{"formula": "bond scission in CCN* to give CN* and a carbon adatom on the Ru/Si-terminated (110) facet of RuSi in its CsCl-type phase", "xc": "r²SCAN+rVV10//rev-vdW-DF2", "remark": "the same calculation in rev-vdW-DF2 missed its lab check", "activation energy from the adsorbed reactant [eV]": 1.38}
{"formula": "cleavage of C2H5* into CH3* and CH2* on IrSi(011) terminated by Si (axis convention b < a < c)", "xc": "RPBE//rev-vdW-DF2", "activation energy from the adsorbed reactant [eV]": 2.13}
{"formula": "reaction Al(Me-amd)* → Al* + Me-amd* on Ru(10-15)", "case": "Me-amd: N,N'-dimethylacetamidinate", "xc": "r²SCAN+rVV10//rev-vdW-DF2", "remark": "the same calculation in rev-vdW-DF2 missed its lab check", "activation energy from the adsorbed reactant [eV]": 0.34}
{"formula": "bond-breaking step HCOOH* → HCOO* + hydrogen adatom on rhodium (111) with a preadsorbed CO density of 9.9 nm⁻²", "case": "supercell area of 1.01 nm²", "xc": "r²SCAN+rVV10//rev-vdW-DF2", "remark": "the same calculation in rev-vdW-DF2 missed its lab check on clean surfaces' barriers; the barrier may be too high, as the path starts above the reactants' lowest state; the slab's lower magnetic state isn't used", "activation energy from the adsorbed reactant [eV]": 1.01, "reverse activation barrier from the separately adsorbed products [eV]": 0.87}
{"formula": "reaction MoCp(CO)3* → MoCp(CO)2* + CO* on Mo(110)", "xc": "rev-vdW-DF2", "remark": "this method missed its lab check", "activation energy from the adsorbed reactant [eV]": 0.48}
{"formula": "SiFI(ads) → SiF(ads) + I(ads) on Si-terminated tetragonal MoSi2(112)", "xc": "r²SCAN+rVV10//rev-vdW-DF2", "remark": "the same calculation in rev-vdW-DF2 missed its lab check", "activation energy from the adsorbed reactant [eV]": 0.10}
{"formula": "the reaction CH2NH* → CHNH* + H* on Al-terminated θ-CuAl2(001)", "xc": "RPBE//rev-vdW-DF2", "activation energy from the adsorbed reactant [eV]": 1.39, "E_TS relative to the gas-phase reactant [eV]": -0.51}
{"formula": "reaction Mo(N(CH3)2)(NH)* → Mo(N(CH3)2)* + NH* on Mo/N-terminated β-Mo2N(001)", "xc": "RPBE//rev-vdW-DF2", "activation energy from the adsorbed reactant [eV]": 1.62}
{"formula": "bond scission in CHNH* to give CH* and NH* on the N-terminated ε-TaN(10-11) slab", "xc": "r²SCAN+rVV10//rev-vdW-DF2", "remark": "the same calculation in rev-vdW-DF2 missed its lab check", "activation energy from the adsorbed reactant [eV]": 1.78}
{"formula": "H2O* → OH* + H* on Co(0001)", "xc": "rev-vdW-DF2", "remark": "this method missed its lab check", "activation energy from the adsorbed reactant [eV]": 0.90, "E_TS relative to the gas-phase reactant [eV]": 0.46}
{"formula": "SiHCl3* → SiCl3* + H* on the Si-terminated C54-TiSi2(111) surface", "xc": "rev-vdW-DF2", "remark": "this method missed its lab check; an adsorbed state has a lower form, perhaps behind a barrier; a pose with a barely broken bond is lower; an earlier saddle may be higher; only an estimate, as no saddle converged; the top lies below the separated reactants or products", "activation energy from the adsorbed reactant [eV]": -0.04}
{"formula": "*CH2C → *CHC + *H on the N/Ti-terminated TiN(100) facet", "xc": "optB88-vdW//rev-vdW-DF2", "remark": "the same calculation in rev-vdW-DF2 missed its lab check", "activation energy from the adsorbed reactant [eV]": 1.43}
{"formula": "reaction Ti(CH3NCH2)* → Ti* + CH3NCH2* on Al-terminated Al3Ti(110)", "xc": "RPBE//rev-vdW-DF2", "activation energy from the adsorbed reactant [eV]": 1.50}
{"formula": "surface step SiHOC(CH3)(CHC(CH3)(O))* → SiOC(CH3)(CHC(CH3)(O))* + H* on the Ir(211) surface", "xc": "RPBE//rev-vdW-DF2", "activation energy from the adsorbed reactant [eV]": 0.91}
{"formula": "surface reaction CH3N(C)CH2CO_ads → CH3N(C)CH2_ads + CO_ads over Ni(111)", "xc": "RPBE//rev-vdW-DF2", "activation energy from the adsorbed reactant [eV]": 0.47}
{"formula": "the reaction CH2CO* → CH2C* + O* on Cu(111)", "xc": "optB88-vdW//rev-vdW-DF2", "remark": "the same calculation in rev-vdW-DF2 missed its lab check", "activation energy from the adsorbed reactant [eV]": 1.33, "E_TS relative to the gas-phase reactant [eV]": 0.91}
{"formula": "cleavage of SiHCH3* into CH3* and SiH* on PtSi(011) terminated by Si (axis convention b < a < c)", "xc": "rev-vdW-DF2", "remark": "this method missed its lab check; a stray imaginary mode, so a lower structure may lie near", "activation energy from the adsorbed reactant [eV]": 1.02}
{"formula": "*CH3CH2CH3 → *CH3CH2CH2 + *H on the Ni/Si-terminated NiSi(111) facet", "xc": "optB88-vdW//rev-vdW-DF2", "remark": "the same calculation in rev-vdW-DF2 missed its lab check", "activation energy from the adsorbed reactant [eV]": 1.30, "E_TS relative to the gas-phase reactant [eV]": 0.88}
{"formula": "splitting of CHNH* into CH* and NH* on the NiSi2(111) surface with silicon as the outermost layer", "xc": "rev-vdW-DF2", "remark": "this method missed its lab check; the surface itself rearranges", "activation energy from the adsorbed reactant [eV]": 1.87}
{"formula": "the reaction AlH2(Cp)* → AlH(Cp)* + H* on Al-terminated γ-TiAl(110)", "xc": "optB88-vdW//rev-vdW-DF2", "remark": "the same calculation in rev-vdW-DF2 missed its lab check; a bond is so stretched that an adsorbate may be little more than its pieces; the saddle has no imaginary mode on a rigid slab; the path may not begin at the reactant's pose", "activation energy from the adsorbed reactant [eV]": 0.24}
{"formula": "*CH2OH → *CHOH + *H on the Co/Si-terminated CoSi2(110) facet", "xc": "optB88-vdW//rev-vdW-DF2", "remark": "the same calculation in rev-vdW-DF2 missed its lab check", "activation energy from the adsorbed reactant [eV]": 0.85}
{"formula": "elementary step O2* → 2 O* on CoAl(110) with mixed Al/Co termination", "xc": "optB88-vdW//rev-vdW-DF2", "remark": "the same calculation in rev-vdW-DF2 missed its lab check; it probably has a faster way to split", "activation energy from the adsorbed reactant [eV]": 0.02, "E_TS relative to the gas-phase reactant [eV]": -2.31}